crystal & case & functional & remark & stable charge state q at E$_{F}$ = E$_{V}$ (Si$_{0.75}$Ge$_{0.25}$) [e] & thermodynamically stable charge state at E$_{F}$ = E$_{CBM}$ in Si$_{0.75}$Ge$_{0.25}$ [e] \\
\hline
C on Si's site with added H near the interface of pseudomorphic Si0.75Ge0.25 on Si(001) & 3.4 Å into the Si0.75Ge0.25 from interface 1 & DFT (r2SCAN) & one site in one model; shallow levels aren't counted & 0.00 & -1 \\